| formula | space group | theory | incompressibility [GPa] |
|---|---|---|---|
| tetragonal Ta₈Au | I4/mmm, No. 139 | r²SCAN | 208 |
| La4IrSe2S | P2/m | r²SCAN+rVV10 | 71 |
| orthorhombic Sc₅CP₂ | Pbam, No. 55 | r²SCAN | 102 |
| rhombohedral Ca₆P₃N | R-3, No. 148 | r²SCAN+rVV10 | 44 |
| CaV2O4 | P21/m | r²SCAN+U | 132 |
| monoclinic TlV₅Se₈ | Cm, No. 8 | r²SCAN | 56 |
| ScIr2O6 | P-31m | r²SCAN | 186 |
| FeGa2GeO6 | C2/c | r²SCAN+U | 185 |